monoclinic Al$_{2}$In$_{3}$BAs$_{6}$ (Cm)
functional: SevenNet-0 (machine-learned potential)
formation energy from the elements: -0.15 eV atom⁻¹

TiSSe (Cm)
functional: PBE
remark: doubtful: it includes the strain energy of another functional's geometry
formation energy from the elements: -1.17 eV atom⁻¹

AsSbSeTe2 (Imm2)
functional: PET-OMat-S (machine-learned potential)
formation energy from the elements: 0.05 eV atom⁻¹

Hf3ZrO8 (Pmmm)
functional: PBEsol
formation energy from the elements: -3.59 eV atom⁻¹

orthorhombic PtCoB (Ima2)
functional: PBEsol
formation energy from the elements: -0.12 eV atom⁻¹

Fe2CoNi (R-3m)
functional: r²SCAN
remark: doubtful: it includes the strain energy of another functional's geometry
formation energy from the elements: 0.03 eV atom⁻¹

InGaSb2 (P3m1)
functional: PBEsol
remark: doubtful: it includes the strain energy of another functional's geometry
formation energy from the elements: -0.06 eV atom⁻¹

tetragonal NbLaO$_{4}$ (P-4m2)
functional: MACE-MPA-0 (machine-learned potential)
formation energy from the elements: -2.93 eV atom⁻¹